First-principles data

[DFT-r2SCAN] hafnium (Hf) (#194), (0001) I2 intrinsic stacking fault, 2% biaxial tensile strain in the plane (remark: rough): expansion normal to the fault plane = 0.12 Å
[DFT-r2SCAN] iridium (Ir) (#225), four-layer hexagonal inclusion on (111), for the two interfaces together (remark: rough): expansion normal to the fault plane = 0.01 Å
[DFT-r2SCAN] InAs (F-43m), coherent twin boundary on (111), a rotation twin, with 2×10²⁰ free electrons per cm³: expansion normal to the fault plane = 0.007 Å
[DFT-r2SCAN] midway position of the rigid shift by 1/6[11-2] across (111) in a random face-centred cubic Cu0.917Ge0.083 alloy, no segregation (remark: rough): dilation normal to the fault plane = 0.05 Å